H$_{2}$Se adsorption complex on clean Mo(110), adsorbed as the whole molecule, 0.89 per square nanometre; RPBE (remark: at best metastable, as a reacted form is lower in r2SCAN+rVV10); d$_{min}$(Se_ads-Mo_surf): 2.63 Å